cubic barium lanthanum bismuth oxide (Ba₂LaBiO₆) [Fm3̄m] was studied in PBEsol, where its calculated Eg equals 2.42 eV. Experimentally, Ba2LaBiO6 (monoclinic double perovskite, C2/m) has an optical gap of 1.77 eV (powder, diffuse reflectance).
Within r²SCAN, cubic potassium sodium arsenide (K₃Na₃As₂) [Pn3̄m] is found to have a formation energy of -0.47 eV per atom.
Within DD-r²SCANH, LiScSi2O6 [P21/c] is found to have a calculated Eg of 9.18 eV.
NaTlTe2 [P63/mmc] was studied in r²SCAN+rVV10, where its shear modulus equals 7 GPa and its Young's modulus equals 18.8 GPa.
tetragonal sodium iron nitride (NaFeN) [P4₂/mmc] was studied in r²SCAN, where its formation energy equals 0.04 eV per atom.
Within r²SCAN+rVV10, triclinic barium gallium tin sulfide (BaGa₂SnS₆) [P1] is found to have a net spin moment of 0.00 μ_B/atom.
Within HSE06, rhombohedral CdNH₃I₂ [R3m] is found to have a calculated Eg of 3.30 eV.
Within r²SCAN+U, monoclinic radium manganese oxide (RaMnO₂) [C2/c] is found to have a mass density of 7.13 g cm⁻³ and a signed distance to the hull of all other phases (positive above) of 53 meV atom⁻¹.
Within r²SCAN, trigonal cesium rubidium potassium phosphide (CsRbKP) [P3̄m1] is found to have a formation energy of -0.32 eV per atom.
Within HSE06, tetragonal PdCs₂I₅Br [I4mm] is found to have a calculated smallest valence-to-conduction band separation at the same k-point of 0.52 eV.
Within r²SCAN, monoclinic Ba₂B₇O₈N₃ [C2] is found to have a calculated Eg of 4.78 eV.
Within r²SCAN, monoclinic lithium zirconium titanium oxide (Li₄ZrTiO₆) [C2] is found to have a mass density of 3.80 g cm⁻³, a signed distance to the hull of all other phases (positive above) of 22 meV atom⁻¹ and an E_coh per atom of 5.70 eV per atom.
cubic Ni-Zr-Sn compound Ni₂ZrSn [Fm3̄m] was studied in r²SCAN+rVV10, where its formation energy equals -0.52 eV per atom.
Within PBE, orthorhombic vanadium molybdenum cobalt boride (VMoCo₂B₆) [Amm2] is found to have a bulk modulus K of 300 GPa.
Within r²SCAN+U, tetragonal CrNa₂SiO₄ [P4/nmm] is found to have a volume of 13.6 Å³/atom.
Within HSE06, kesterite Cu2ZnSnSe4 [I-4] is found to have a calculated smallest valence-to-conduction band separation at the same k-point of 0.81 eV. Experiment gives it a band gap of 1.05 eV (kesterite, direct, at zone centre, diffuse reflectance and transmission).
Within r²SCAN, tetragonal iron gallium germanide (Fe₆GaGe) [P4/mmm] is found to have a net spin moment of 1.85 μ_B/atom.
monoclinic lithium copper aluminum sulfide (Li₄CuAlS₄) [P2₁] was studied in PBE, where its mass density equals 2.48 g cm⁻³, its signed distance to the hull of all other phases (positive above) equals 17 meV atom⁻¹ and its E_coh per atom equals 3.70 eV per atom.
Within r²SCAN, Eu2BS3Br [Ama2] is found to have a net spin moment of 2.00 μ_B/atom.
Within r²SCAN+U, monoclinic chromium titanium oxide (CrTiO₃) [P2/m] is found to have a net spin moment of 0.00 μ_B/atom.
monoclinic ThNa₂Ge₂O₇ [C2/c] was studied in r²SCAN, where its formation energy equals -2.43 eV per atom.
Within PBE0, monoclinic MgLiBO₃ [C2/c] is found to have a calculated smallest valence-to-conduction band separation at the same k-point of 7.47 eV and a mass density of 2.64 g cm⁻³.
Within r²SCAN+rVV10, orthorhombic cesium lead chloride (CsPbCl₃) [Fddd] is found to have a formation energy of -1.74 eV per atom.
Within r²SCAN, CuMnS2 [Pna21] is found to have a formation energy of -0.68 eV per atom.